DFT results

r2SCAN meta-GGA predicts that Ag<sub>2</sub>PdP<sub>2</sub>O<sub>7</sub> in C2/c, monoclinic has an energy offset between the first and second valence bands of 0.13 eV.
r2SCAN meta-GGA predicts that La2Ru2Si2B in C2/m has a Bader volume averaged over La sites of 22.1 Å³, a Bader volume averaged over Ru sites of 21.2 Å³, a Bader volume averaged over Si sites of 19.4 Å³ and a Bader volume averaged over B sites of 12.1 Å³.
r2SCAN shifted to the HSE06 gap gives Li<sub>2</sub>PdO<sub>2</sub> in Immm, orthorhombic a refractive index at 589 nm for light polarized along a of 2.30, an index of refraction for b-polarized light (589 nm) of 2.03 and a refractive index along the c axis at 589 nm of 2.26.
r2SCAN meta-GGA gives RhTi<sub>2</sub>Se<sub>4</sub> in C2/m, monoclinic a PDOS(E<sub>F</sub>) of rhodium 4d orbitals per eV per atom of Rh of 0.92, a PDOS(E<sub>F</sub>) of titanium 3d orbitals per eV per atom of Ti of 0.97 and a PDOS(E<sub>F</sub>) of selenium 4p orbitals per eV per atom of Se of 0.17.